Formula	Space group	Functional	Result
Y2Ag2In	P4/mbm	DFT (r2SCAN)	5p orbital population per In atom (occupied states) 2.6; occupied In 5p band centre relative to E_F -2.00 eV
Ni2InS3	Pc	DFT (r2SCAN)	3d orbital population per Ni atom (occupied states) 8.6; occupied Ni 3d band centre relative to E_F -2.33 eV; 5s orbital population per In atom (occupied states) 1.0; occupied In 5s band centre relative to E_F -7.30 eV; 5p orbital population per In atom (occupied states) 1.6; 3p orbital population per S atom (occupied states) 4.7
La8Ge5As	I-4	DFT (r2SCAN)	5d orbital population per La atom (occupied states) 2.0; 4f orbital population per La atom (occupied states) 0.1; occupied La 4f band centre relative to E_F -1.45 eV; 4s orbital population per Ge atom (occupied states) 1.4; occupied Ge 4s band centre relative to E_F -7.83 eV; 4p orbital population per Ge atom (occupied states) 3.0
GdCuSnSe3	Cmcm	DFT (r2SCAN)	5d orbital population per Gd atom (occupied states) 1.9; 4f orbital population per Gd atom (occupied states) 7.1; band center ε_4f − E_VBM of occupied Gd states -5.08 eV; 3d orbital population per Cu atom (occupied states) 9.7; band center ε_3d − E_VBM of occupied Cu states -2.01 eV; 5s orbital population per Sn atom (occupied states) 1.9
Pb4LaSb3O13	R3m	DFT (r2SCAN)	6s orbital population per Pb atom (occupied states) 1.8; band center ε_6s − E_VBM of occupied Pb states -5.43 eV; 6p orbital population per Pb atom (occupied states) 1.0; band center ε_6p − E_VBM of occupied Pb states -2.81 eV; 5d orbital population per La atom (occupied states) 1.1; band center ε_5d − E_VBM of occupied La states -3.06 eV
Ca4Bi2O	I4/mmm	r2SCAN+rVV10	6s orbital population per Bi atom (occupied states) 1.8; band center ε_6s − E_VBM of occupied Bi states -10.14 eV; 6p orbital population per Bi atom (occupied states) 5.0; band center ε_6p − E_VBM of occupied Bi states -1.56 eV; 2p orbital population per O atom (occupied states) 5.4; band center ε_2p − E_VBM of occupied O states -3.99 eV
C8H28Cl8N4O2Sn	P-1	r2SCAN+rVV10	2p orbital population per N atom (occupied states) 3.6; band center ε_2p − E_VBM of occupied N states -6.99 eV; 1s orbital population per H atom (occupied states) 0.6; band center ε_1s − E_VBM of occupied H states -5.54 eV; 5s orbital population per Sn atom (occupied states) 1.1; band center ε_5s − E_VBM of occupied Sn states -7.60 eV
CaLaCu4Si2	P-6m2	DFT (r2SCAN)	5d orbital population per La atom (occupied states) 2.2; occupied La 5d band centre relative to E_F -2.12 eV; 4f orbital population per La atom (occupied states) 0.2; occupied La 4f band centre relative to E_F -1.97 eV; 3d orbital population per Cu atom (occupied states) 9.7; occupied Cu 3d band centre relative to E_F -3.63 eV
Hf2Cu3Ga	Fmmm	DFT (r2SCAN)	4p orbital population per Ga atom (occupied states) 2.8; occupied Ga 4p band centre relative to E_F -2.99 eV
YSnGe2	P4/mmm	DFT (r2SCAN)	4d orbital population per Y atom (occupied states) 2.2; occupied Y 4d band centre relative to E_F -3.31 eV; 5s orbital population per Sn atom (occupied states) 1.4; occupied Sn 5s band centre relative to E_F -7.31 eV; 5p orbital population per Sn atom (occupied states) 2.4; occupied Sn 5p band centre relative to E_F -3.63 eV
SrNi5Si3	Cmcm	DFT (r2SCAN)	3d orbital population per Ni atom (occupied states) 8.9; occupied Ni 3d band centre relative to E_F -2.26 eV; 3p orbital population per Si atom (occupied states) 3.2; occupied Si 3p band centre relative to E_F -3.77 eV
AlCmO3	R-3c	DFT (r2SCAN)	3p orbital population per Al atom (occupied states) 0.6; band center ε_3p − E_VBM of occupied Al states -4.63 eV; Cm 6d electron count per atom (filled states) 1.2; mean energy of filled Cm 6d states referenced to the top of the valence band -3.38 eV; Cm 5f electron count per atom (filled states) 7.1; mean energy of filled Cm 5f states referenced to the top of the valence band -1.07 eV
Zr5Ge4	P41212	DFT (r2SCAN)	4d orbital population per Zr atom (occupied states) 3.1; occupied Zr 4d band centre relative to E_F -1.92 eV; 4s orbital population per Ge atom (occupied states) 1.3; occupied Ge 4s band centre relative to E_F -8.92 eV; 4p orbital population per Ge atom (occupied states) 3.0; occupied Ge 4p band centre relative to E_F -2.89 eV
CdAt2	P-3m1	r2SCAN+rVV10	4d orbital population per Cd atom (occupied states) 10; band center ε_4d − E_VBM of occupied Cd states -8.08 eV; 6p orbital population per At atom (occupied states) 5.5; band center ε_6p − E_VBM of occupied At states -1.57 eV
TiFeGe2	Pbam	DFT (r2SCAN)	3d orbital population per Ti atom (occupied states) 3.0; occupied Ti 3d band centre relative to E_F -2.02 eV; 3d orbital population per Fe atom (occupied states) 6.9; occupied Fe 3d band centre relative to E_F -2.69 eV; 4s orbital population per Ge atom (occupied states) 1.4; occupied Ge 4s band centre relative to E_F -9.23 eV
Tl2YUS4	P2/m	r2SCAN+rVV10	6s orbital population per Tl atom (occupied states) 1.9; band center ε_6s − E_VBM of occupied Tl states -6.02 eV; 6p orbital population per Tl atom (occupied states) 0.9; 4d orbital population per Y atom (occupied states) 1.8; 6d orbital population per U atom (occupied states) 2.1; 5f orbital population per U atom (occupied states) 3.1
Ti2Ge	Pnma	DFT (r2SCAN)	3d orbital population per Ti atom (occupied states) 2.9; occupied Ti 3d band centre relative to E_F -1.51 eV; 4s orbital population per Ge atom (occupied states) 1.4; occupied Ge 4s band centre relative to E_F -9.12 eV; 4p orbital population per Ge atom (occupied states) 3.3; occupied Ge 4p band centre relative to E_F -3.01 eV
BaZn3ScGaO7	P63mc	DFT (r2SCAN)	5p orbital population per Ba atom (occupied states) 5.9; band center ε_5p − E_VBM of occupied Ba states -11.53 eV; 3d orbital population per Zn atom (occupied states) 9.9; band center ε_3d − E_VBM of occupied Zn states -4.44 eV; 3d orbital population per Sc atom (occupied states) 1.2; band center ε_3d − E_VBM of occupied Sc states -2.69 eV
PuBr2Cl2	Cmmm	r2SCAN+rVV10	6d orbital population per Pu atom (occupied states) 2.2; 5f orbital population per Pu atom (occupied states) 5.0; band center ε_5f − E_VBM of occupied Pu states -1.13 eV; 4p orbital population per Br atom (occupied states) 5.1; band center ε_4p − E_VBM of occupied Br states -1.87 eV; 3p orbital population per Cl atom (occupied states) 5.2
La2Co4AlGe3	P-4m2	DFT (r2SCAN)	3p orbital population per Al atom (occupied states) 2.1; occupied Al 3p band centre relative to E_F -3.37 eV; 4s orbital population per Ge atom (occupied states) 1.4; occupied Ge 4s band centre relative to E_F -8.93 eV; 4p orbital population per Ge atom (occupied states) 3.1; occupied Ge 4p band centre relative to E_F -3.09 eV
Sr3CrSbO7	I4mm	r2SCAN+U	2p orbital population per O atom (occupied states) 5.2; band center ε_2p − E_VBM of occupied O states -3.75 eV
HfS2Br2	P-1	r2SCAN+rVV10	5d orbital population per Hf atom (occupied states) 2.7; 3p orbital population per S atom (occupied states) 4.2; band center ε_3p − E_VBM of occupied S states -3.21 eV; 4p orbital population per Br atom (occupied states) 5.3; band center ε_4p − E_VBM of occupied Br states -2.71 eV
La3NiIn11	P4/mmm	DFT (r2SCAN)	5s orbital population per In atom (occupied states) 1.1; occupied In 5s band centre relative to E_F -5.32 eV; 5p orbital population per In atom (occupied states) 1.8; occupied In 5p band centre relative to E_F -2.75 eV
RuSbTe	Pmn21	DFT (r2SCAN)	5s orbital population per Te atom (occupied states) 1.7; occupied Te 5s band centre relative to E_F -11.97 eV; 5p orbital population per Te atom (occupied states) 4.0; occupied Te 5p band centre relative to E_F -3.82 eV